Computed values

Nb2MoO8 (Cmm2), biaxial ε∥ = +2%, (001) plane by SCAN → harmonic mean of the directional hole effective masses 2.343 m0
CaY2ZrO6 (R3) by MACE-MPA-0+D3(BJ) (machine-learned potential) → mean atomic volume 14.2 A^3/atom